r2SCAN meta-GGA gives the (10-11) surface plane of Ca<sub>2</sub>Ir<sub>3</sub>O<sub>8</sub> in R-3m (outermost layer Ca, subsurface 2 O and, on the other side, outermost layer O, subsurface O and 2 Ir) a surface energy averaged over both terminations of 1.43 J/m² and an average isotropic surface stress (positive = tensile) of 0.7 N/m.

r2SCAN with HSE06 band edges predicts that substitutional Zr on the Ho site in holmium aluminum borate (HoAl<sub>3</sub>(BO<sub>3</sub>)<sub>4</sub>) in R32 (remark: 4f levels left out) has a transition level ε(+1/0) measured from the VBM of 4.72 eV, a transition level ε(+1/0) measured down from the CBM of 2.80 eV, a transition level ε(0/-1) measured from the VBM of 6.25 eV, a transition level ε(0/-1) measured down from the CBM of 1.28 eV, a transition level ε(-1/-2) measured from the VBM of 6.77 eV and a transition level ε(-1/-2) measured down from the CBM of 0.76 eV.